free-standing TiO₂(110) thin film (rutile, P42/mnm, 4 cation layers), double-sided adsorption, 2 H₂O per side per (2×1) cell of 38 Å²
functional: LDA on r2SCAN+rVV10 geometries
remark: not checked against measurements; these methods wrongly put other TiO2 phases below rutile
energy with respect to bulk rutile (P42/mnm) and gas-phase H₂O at 0 K: -116.2 meV per cation